Computed values

r²SCAN run on Hf6GeSb2 in P-62m finished: resistivity times mean free path along worst axis = 50.6 ×10⁻¹⁶ Ω m²
r²SCAN run on Sr2NiPd3Sn4 in P-4m2 finished: resistivity times mean free path along worst axis = 35.8 ×10⁻¹⁶ Ω m²
r²SCAN run on BaPd2Al3 in #63 finished: resistivity times mean free path along worst axis = 33.5 ×10⁻¹⁶ Ω m²
r²SCAN run on YPdPtIn in #164 finished: resistivity times mean free path along worst axis = 22.2 ×10⁻¹⁶ Ω m²
r²SCAN run on K3LuB24 in #38 finished: resistivity times mean free path along worst axis = 135 ×10⁻¹⁶ Ω m²
r²SCAN run on Sc5CO5 in C2/m finished: resistivity times mean free path along worst axis = 32.7 ×10⁻¹⁶ Ω m²
r²SCAN run on Ca3MgSn in #63 finished: resistivity times mean free path along worst axis = 54.7 ×10⁻¹⁶ Ω m²
r²SCAN run on YFe3Al9 in #12 finished: resistivity times mean free path along worst axis = 28.9 ×10⁻¹⁶ Ω m², spin polarisation of current = 40 %
r²SCAN run on V4WCr3 in #47 finished: resistivity times mean free path along worst axis = 10.9 ×10⁻¹⁶ Ω m², spin polarisation of current = -11 %
r²SCAN run on MgPd7As2 in I4/mmm finished: resistivity times mean free path along worst axis = 21.1 ×10⁻¹⁶ Ω m²
r²SCAN run on Y2Ni3AgSi4 in #115 finished: resistivity times mean free path along worst axis = 20.8 ×10⁻¹⁶ Ω m²
r²SCAN run on CeMn2B6 in Immm finished: resistivity times mean free path along worst axis = 30.5 ×10⁻¹⁶ Ω m²